First-principles data

## Hf4AsN4Te [P63/mmc]
r²SCAN results
heat of formation: -1.60 eV atom⁻¹

## Zn2V3O8 [R-3m]
r²SCAN+U results
heat of formation: -2.18 eV atom⁻¹

## Sn3SiO5 [P21]
r²SCAN results
heat of formation: -1.85 eV atom⁻¹

## Sc3SbS6 [C2/m]
r²SCAN results
heat of formation: -1.68 eV atom⁻¹

## Na5WSbSe2S6 [I-4]
r²SCAN results
heat of formation: -0.94 eV atom⁻¹

## NaBiNiWO6 [P21]
r²SCANh results
heat of formation: -1.88 eV atom⁻¹

## LiCu3SiTe2Se2 [Pnma]
r²SCAN results
heat of formation: -0.37 eV atom⁻¹

## barium chromate (BaCrO4) [I41/a]
r²SCAN results
heat of formation: -2.56 eV atom⁻¹
measured: BaCrO4 (Pnma): formation enthalpy = -1446 kJ/mol (298 K)

## PdTe5 [P2/m]
r²SCAN+rVV10 results
heat of formation: -0.14 eV atom⁻¹

## CoPt2 [P63mc]
GGA-PBEsol results
heat of formation: -0.04 eV atom⁻¹

## FeCoAs [P-62m]
r²SCAN results
heat of formation: -0.03 eV atom⁻¹

## Sn2SbAs [R-3m]
r²SCAN+rVV10 results
heat of formation: 0.04 eV atom⁻¹

## Ti3Al2C2 [R-3m]
r²SCAN results
heat of formation: -0.71 eV atom⁻¹

## La2O2(O2) [P-1]
r²SCAN results
heat of formation: -3.05 eV atom⁻¹

## La2AlVO6 [C2/m]
HSE results
heat of formation: -3.34 eV atom⁻¹

## YFe15InSi15O48 [P1]
r²SCAN+U results
heat of formation: -2.49 eV atom⁻¹

## Ta4CoSe2 [I4/mmm]
r²SCAN+rVV10 results
heat of formation: -0.34 eV atom⁻¹

## Lu11AgTa4O28 [P1], no spin
r²SCANh results
heat of formation: -3.45 eV atom⁻¹

## Yb2MgMnCo4Ni [Imma]
r²SCAN results
heat of formation: -0.08 eV atom⁻¹

## TiV4Ag [P4/nmm]
r²SCAN results
heat of formation: 0.00 eV atom⁻¹

## Ba2PtGaO2 [P4/nmm]
r²SCAN results
heat of formation: -2.06 eV atom⁻¹

## Be2GaPN4 [I-42m]
r²SCAN results
heat of formation: -1.05 eV atom⁻¹

## LaPd6Sn [Fm-3m]
r²SCAN results
heat of formation: -0.64 eV atom⁻¹

## InMoO4(OH) [P-1]
HSE06+D3 results
heat of formation: -1.67 eV atom⁻¹

## ErWO4Cl [C2/m]
r²SCAN results
heat of formation: -2.85 eV atom⁻¹

## silica (SiO2) [I41/amd]
r²SCAN results
heat of formation: -3.00 eV atom⁻¹
measured: SiO2 (quartz, P3121): formation enthalpy = -217.5 kcal/mol, or -3.144 eV/atom (298 K)

## Pr4NiSb4 [P-4m2]
r²SCAN results
heat of formation: -1.26 eV atom⁻¹

## MoTe5O18 [Pc]
r²SCAN+rVV10 results
heat of formation: -1.21 eV atom⁻¹

## Sn3O2F2 [Cmc21]
r²SCAN results
heat of formation: -1.80 eV atom⁻¹

## PbMn8Si15O40 [P-1]
r²SCAN+U results
heat of formation: -2.68 eV atom⁻¹

## BaSr2Mg6N6 [P-31m]
r²SCAN+rVV10 results
heat of formation: -0.88 eV atom⁻¹

## Rb2Sn2O3 [R-3m]
r²SCAN+rVV10 results
heat of formation: -1.62 eV atom⁻¹